Calculated properties

HSE06 run on HfMoSi4 [P4/mmm], neutral Si vacancy (14-fold site), 24-atom cell finished: density of states within about 0.4 eV of the Fermi level = 0.296 states/eV per atom
SG4 run on 211 MAX phase vanadium aluminum carbide, copper at the aluminum position (Cu_Al), dopant: Cu, 25% finished: density of states within about 0.4 eV of the Fermi level = 0.581 states/eV per atom
PBEsol run on Hf3 P1 Te3 [P2_1/m], neutral hafnium vacancy (VHf) (12-fold site), simulation box of 28 atoms finished: density of states within about 0.4 eV of the Fermi level = 0.406 states/eV per atom
PBEsol run on Au12 Cr1 In3 [P4/mmm], silver at the indium position (AgIn) (site 1 of 2), substituted fraction x = 1/6 finished: density of states within about 0.4 eV of the Fermi level = 0.368 states/eV per atom, spin polarisation near the Fermi level = 0.51 %, net spin moment of the cell = 8.464 μB, largest spin moment on one atom = 3.751 μB
r2SCAN run on Ca1 Pd2 Sb1 [Pnma], strontium at the calcium position (SrCa), substituted fraction x = 1/8 finished: density of states within about 0.4 eV of the Fermi level = 0.303 states/eV per atom
GAM run on VNi2Si3 [R3m] finished: density of states within about 0.4 eV of the Fermi level = 0.559 states/eV per atom
PBEsol run on Ag3 Au4 Bi1 [Pmma], neutral gold antisite on the silver site (AuAg) (site 1 of 3), simulation box of 32 atoms (remark: doubtful) finished: density of states within about 0.4 eV of the Fermi level = 0.279 states/eV per atom
HSE06 run on Ga1 Ge1 Sb1 [P-3m1], neutral germanium vacancy (VGe), simulation box of 24 atoms finished: density of states within about 0.4 eV of the Fermi level = 0.196 states/eV per atom
PBEsol run on Ga5 Mg1 [R32], neutral gallium antisite on the magnesium site (GaMg), simulation box of 24 atoms finished: density of states within about 0.4 eV of the Fermi level = 0.370 states/eV per atom
HSE06 run on Pd5 Sr4 Zn3 [P-6m2] finished: density of states within about 0.4 eV of the Fermi level = 0.312 states/eV per atom
LDA run on In3 Ir2 Rh1 Ti3 [P-62m] (remark: doubtful: the average over energy may be far from the value at the Fermi level itself, and can even change the other way) finished: density of states within about 0.4 eV of the Fermi level = 0.668 states/eV per atom
PBEsol run on Ba3 Bi1 O1 [Pm-3m], germanium at the bismuth position (GeBi), substituted fraction x = 1/8 (remark: doubtful) finished: density of states within about 0.4 eV of the Fermi level = 0.565 states/eV per atom
vdW-DF2 run on Ge1 Si3 Sn6 [R3m], neutral tin vacancy (VSn) (site 1 of 6), simulation box of 30 atoms (remark: doubtful: a label or description may not fit the structure that was computed) finished: density of states within about 0.4 eV of the Fermi level = 0.273 states/eV per atom
r2SCAN run on Ba3 Bi4 O12 [Im-3], neutral barium vacancy (VBa), simulation box of 38 atoms finished: density of states within about 0.4 eV of the Fermi level = 0.090 states/eV per atom
HSE03 run on PdNiCuIn2 [P3m1], Ag substituting for Pd (next to 4 Cu, 4 In and 3 Ni), 25% Ag finished: density of states within about 0.4 eV of the Fermi level = 0.366 states/eV per atom
PBEsol run on Ge1 Sn1 [Cm] finished: density of states within about 0.4 eV of the Fermi level = 0.108 states/eV per atom
r2SCAN+SOC run on Cr3Si-type trimolybdenum silicide, palladium at the silicon position (PdSi), dopant: Pd, 25% finished: density of states within about 0.4 eV of the Fermi level = 0.513 states/eV per atom
r2SCAN+rVV10 run on Fe1 Nb3 Zr2 [R-3m] finished: density of states within about 0.4 eV of the Fermi level = 0.848 states/eV per atom
PBEsol run on Ga2 Pt2 Sc1 Zn2 [R-3m], neutral gallium antisite on the platinum site (GaPt), simulation box of 28 atoms finished: density of states within about 0.4 eV of the Fermi level = 0.387 states/eV per atom
r2SCAN run on Pd2Au3Cu [C2/m] finished: density of states within about 0.4 eV of the Fermi level = 0.409 states/eV per atom
r2SCAN run on A15 Ta3Au [Pm-3n], sodium at the gold position (NaAu), substituted fraction x = 1/8 finished: density of states within about 0.4 eV of the Fermi level = 1.028 states/eV per atom
PBEsol run on Ba1 Ir1 Zr1 [P4/nmm] finished: density of states within about 0.4 eV of the Fermi level = 0.914 states/eV per atom
r2SCAN run on Mo1 S8 W1 Zr2 [Pmm2] finished: density of states within about 0.4 eV of the Fermi level = 0.510 states/eV per atom
BLYP run on Fe5Sn7 [I4mm], In substituting for Sn (site 1 of 3), 1 in 21 finished: density of states within about 0.4 eV of the Fermi level = 0.784 states/eV per atom, spin polarisation near the Fermi level = -29.30 %, net spin moment of the cell = 28.29 μB, largest spin moment on one atom = 2.104 μB
SCAN+rVV10 run on O1 Pd1 Ti2 Zr1 [I4/mcm], neutral zirconium antisite on the palladium site (ZrPd), simulation box of 30 atoms finished: density of states within about 0.4 eV of the Fermi level = 0.809 states/eV per atom
PBEsol run on Li1 O6 Ru1 Sr2 [P2_1/c], sodium at the strontium position (NaSr), substituted fraction x = 1/8 finished: density of states within about 0.4 eV of the Fermi level = 0.452 states/eV per atom, net spin moment of the cell = 0.000 μB, largest spin moment on one atom = 0.000 μB
HISS run on Al1 Ca3 Mg2 [Cmmm] finished: density of states within about 0.4 eV of the Fermi level = 0.579 states/eV per atom
rVV10 run on Cu2 I6 Rh1 [R-3] finished: density of states within about 0.4 eV of the Fermi level = 0.850 states/eV per atom
PBEsol run on iron disilicide [P4/mmm], antimony at the silicon position (SbSi), substituted fraction x = 1/36 finished: density of states within about 0.4 eV of the Fermi level = 0.445 states/eV per atom
optB86b-vdW run on Al4 Co2 Cu1 Ni1 [Pmm2] finished: density of states within about 0.4 eV of the Fermi level = 0.415 states/eV per atom
PBEsol run on C14 Laves phase TaCo2, arsenic at the cobalt position (AsCo) (site 2 of 2), substituted fraction x = 1/24 finished: density of states within about 0.4 eV of the Fermi level = 1.321 states/eV per atom, net spin moment of the cell = 0.000 μB, largest spin moment on one atom = 0.000 μB
PBEsol run on Au2Cu4Sn5Bi [P3m1] finished: density of states within about 0.4 eV of the Fermi level = 0.362 states/eV per atom